Calculated properties

| Crystal | Space group | System | Method | Remark | Result |
|---|---|---|---|---|---|
| LiSrGe$_2$ | Pnma, orthorhombic | r²SCAN meta-GGA geometry, axes labelled c, a, b from longest to shortest | r²SCAN | - | mean Fermi velocity 6.39 ×10⁵ m/s |
| bare Si(001)-2×1 surface | - | reaction SiH3CH3(g) → SiH2CH3* + H* (dissociative adsorption; SiH2CH3 goes to the Ge atom and H to the Si atom) at neighbouring atoms of two dimers in one row (bare Si and bare Ge), 2.36 nm² simulation cell | RPBE//r2SCAN+rVV10 | not checked against measurements; a state with two lone dangling bonds may have a lower, spin-polarized form | reaction energy (from the separated reactants to the product) -0.93 eV |
| cluster of 6 Sn atoms on the bare MgO(100) surface | - | not reacted with the substrate | HSE06+D3(BJ)//r2SCAN+rVV10 | the same calculation in r2SCAN+rVV10 missed its lab check; the flat form isn't level | energy of the heaped or upright form less the flat-lying form -0.61 eV |
| breakdown of HCOOH already adsorbed on iridium (211) into HCO* and OH* | - | - | r2SCAN+rVV10//rev-vdW-DF2 | the same calculation in rev-vdW-DF2 missed its lab check | activation barrier from the adsorbed reactant 0.46 eV; energy of the transition state relative to the gas-phase reactant -0.89 eV |